Compound & Symmetry & Theory & Harmonic average of the effective mass of holes over crystal directions [mₑ] \\
\hline
hafnium zirconate (HfZrO$_{4}$) & R$\bar{3}$m & LAK & 0.725 \\